First-principles data

crystal & symmetry & method & result \\
\hline
FeIr$_5$ & Cm & r2SCAN & plasma frequency 4.29 eV; rms Fermi velocity 3.29 ×10⁵ m/s; resistivity times mean free path 10.1 ×10⁻¹⁶ Ω m²; lowest plasma frequency 2.83 eV; highest plasma frequency 6.11 eV; resistivity times mean free path along best axis 5.61 ×10⁻¹⁶ Ω m² \\
CaRh3Si7 & R-3c & r2SCAN & plasma frequency 2.72 eV; rms Fermi velocity 4.27 ×10⁵ m/s; resistivity times mean free path 29.6 ×10⁻¹⁶ Ω m²; lowest plasma frequency 2.26 eV; highest plasma frequency 2.93 eV; resistivity times mean free path along best axis 25.7 ×10⁻¹⁶ Ω m² \\
LaCu$_6$Ga$_4$ & P$\bar{6}$m2 & r2SCAN & plasma frequency 5.12 eV; rms Fermi velocity 6.60 ×10⁵ m/s; resistivity times mean free path 13.6 ×10⁻¹⁶ Ω m²; lowest plasma frequency 4.72 eV; highest plasma frequency 5.84 eV; resistivity times mean free path along best axis 9.86 ×10⁻¹⁶ Ω m² \\
LaY2Mg3Ir2Pt & Amm2 & r2SCAN & plasma frequency 2.80 eV; rms Fermi velocity 3.58 ×10⁵ m/s; resistivity times mean free path 24.7 ×10⁻¹⁶ Ω m²; lowest plasma frequency 2.30 eV; highest plasma frequency 3.54 eV; resistivity times mean free path along best axis 15.3 ×10⁻¹⁶ Ω m² \\
Mg$_3$Ga$_{12}$Al & P4/mmm & r2SCAN & plasma frequency 8.72 eV; rms Fermi velocity 12.4 ×10⁵ m/s; resistivity times mean free path 8.44 ×10⁻¹⁶ Ω m²; lowest plasma frequency 7.88 eV; highest plasma frequency 9.11 eV; resistivity times mean free path along best axis 7.75 ×10⁻¹⁶ Ω m² \\
IrIn6Sb2 & P-62m & r²SCAN+rVV10 & plasma frequency 4.34 eV; rms Fermi velocity 7.30 ×10⁵ m/s; resistivity times mean free path 19.9 ×10⁻¹⁶ Ω m²; lowest plasma frequency 4.28 eV; highest plasma frequency 4.47 eV; resistivity times mean free path along best axis 18.8 ×10⁻¹⁶ Ω m² \\
Ca$_4$Mg$_3$Zn & P4/mmm & r2SCAN & plasma frequency 5.21 eV; rms Fermi velocity 6.44 ×10⁵ m/s; resistivity times mean free path 12.7 ×10⁻¹⁶ Ω m²; lowest plasma frequency 5.18 eV; highest plasma frequency 5.26 eV; resistivity times mean free path along best axis 12.6 ×10⁻¹⁶ Ω m² \\
Sc$_{12}$Co$_5$Te & Immm & r2SCAN & plasma frequency 1.40 eV; rms Fermi velocity 1.91 ×10⁵ m/s; resistivity times mean free path 53.2 ×10⁻¹⁶ Ω m²; lowest plasma frequency 1.32 eV; highest plasma frequency 1.50 eV; resistivity times mean free path along best axis 43.6 ×10⁻¹⁶ Ω m² \\
MnPdPtCu & F$\bar{4}$3m & r2SCAN & plasma frequency 3.96 eV; rms Fermi velocity 6.38 ×10⁵ m/s; resistivity times mean free path 20.5 ×10⁻¹⁶ Ω m² \\
MgTiAu$_2$ & Fm$\bar{3}$m & r2SCAN & plasma frequency 4.90 eV; rms Fermi velocity 5.11 ×10⁵ m/s; resistivity times mean free path 11.3 ×10⁻¹⁶ Ω m² \\
TiGeSe & P4/nmm & r2SCAN & plasma frequency 2.06 eV; rms Fermi velocity 3.54 ×10⁵ m/s; resistivity times mean free path 45.5 ×10⁻¹⁶ Ω m²; lowest plasma frequency 0.83 eV; highest plasma frequency 2.46 eV; resistivity times mean free path along best axis 33.0 ×10⁻¹⁶ Ω m² \\
La$_5$Pt$_2$Al$_3$ & Cmcm & r2SCAN & plasma frequency 1.96 eV; rms Fermi velocity 2.18 ×10⁵ m/s; resistivity times mean free path 30.4 ×10⁻¹⁶ Ω m²; lowest plasma frequency 1.81 eV; highest plasma frequency 2.15 eV; resistivity times mean free path along best axis 26.4 ×10⁻¹⁶ Ω m² \\
CaIr$_3$Si$_2$ & P6/mmm & r2SCAN & plasma frequency 6.37 eV; rms Fermi velocity 8.62 ×10⁵ m/s; resistivity times mean free path 11.2 ×10⁻¹⁶ Ω m²; lowest plasma frequency 3.52 eV; highest plasma frequency 9.84 eV; resistivity times mean free path along best axis 5.07 ×10⁻¹⁶ Ω m² \\
Ni$_{14}$RhGe & Amm2 & r2SCAN & plasma frequency 3.97 eV; rms Fermi velocity 2.48 ×10⁵ m/s; resistivity times mean free path 10.1 ×10⁻¹⁶ Ω m²; lowest plasma frequency 3.76 eV; highest plasma frequency 4.27 eV; resistivity times mean free path along best axis 9.09 ×10⁻¹⁶ Ω m² \\
BiHgN & P$\bar{1}$ & r²SCAN+rVV10 & plasma frequency 4.81 eV; rms Fermi velocity 12.3 ×10⁵ m/s; resistivity times mean free path 27.8 ×10⁻¹⁶ Ω m²; highest plasma frequency 6.18 eV; resistivity times mean free path along best axis 17.6 ×10⁻¹⁶ Ω m² \\
Sc2MnRu5B2 & P4/mbm & r2SCAN & plasma frequency 3.60 eV; rms Fermi velocity 3.24 ×10⁵ m/s; resistivity times mean free path 13.9 ×10⁻¹⁶ Ω m²; lowest plasma frequency 2.65 eV; highest plasma frequency 4.99 eV; resistivity times mean free path along best axis 8.05 ×10⁻¹⁶ Ω m² \\